Q: What does PBE give for monoclinic In₂GeSiO₇ [Cm]?
A: The K_0 is 130 GPa.